DFT results

MnIrNiAl in Pmmm was studied in DFT-LDA, where its magnetic moment per atom equals 1.04 Bohr magnetons per atom.

RbPrS$_{2}$ in R-3m, No. 166 (-0.75% biaxial strain in the (0001) plane) was studied in DFT (PBEsol), where its magnetic moment per atom equals 0.50 Bohr magnetons per atom.

Within MS-PBEl, dicalcium ruthenate in Cmce, No. 64 is found to have a magnetic moment per atom of 0.29 Bohr magnetons per atom.

Co$_{6}$Pd$_{5}$Ni in Immm, No. 71 was studied in r2SCAN meta-GGA, where its magnetic moment per atom equals 1.22 Bohr magnetons per atom.